First-principles data

second intermediate in the aqueous oxidation of the Ge-Si bond of Ge(OH)3-SiH3 (a cluster model of SiGe) by H2O2, 3 further explicit waters, etchant at 1 mol/L, multistep oxidation; at this point: with the bond broken and nothing in its place by ωB97M-V/SMD//B3LYP-D4 → intrinsic atomic orbital charge on the central Ge 0.87 e, intrinsic atomic orbital charge on the leaving Si 1.02 e
second intermediate of Ge-Si bond breaking in the aqueous etching of SiGe by HF (modeled with the Ge(SiH₃)(OH)₂-SiH₃ cluster), 3 further explicit waters, etchant at 1 mol/L, associative path; at this point: with the bond broken and a new group on the center by ωB97M-V/SMD//B3LYP-D4 → intrinsic atomic orbital charge on the central Ge 1.38 e, intrinsic atomic orbital charge on the leaving Si -0.23 e, Ge-F Wiberg bond order (new bond) 0.59